When a Zn atom (bonded to 4 O and 1 H; to 5 O without the defect; 1.94 Å from the defect) at an O vacancy holding one H (charge +1; as H on metal; the missing O was bonded to 1 In, 1 Ga and 2 Zn; nearest metals Ga at 1.9 Å, Zn at 2.3 Å, Zn at 2.4 Å, In at 2.5 Å and Zn at 3.2 Å) in amorphous InGaZnO4 is calculated with r2SCAN (remark: such values missed their lab check; a learned potential made the glass), the quadrupole coupling C_Q of ⁶⁷Zn is -22.2 MHz and the field-gradient asymmetry η is 0.75.